First-principles data

WMo<sub>3</sub>Te<sub>4</sub>Se<sub>4</sub> in P3m1; r2SCAN+rVV10; stiffness matrix element C<sub>11</sub> 161 GPa; stiffness matrix element C<sub>12</sub> 37.0 GPa; stiffness matrix element C<sub>13</sub> 11.4 GPa; stiffness matrix element C<sub>33</sub> 46.4 GPa; stiffness matrix element C<sub>44</sub> 16.8 GPa; stiffness matrix element C<sub>14</sub> 0.0 GPa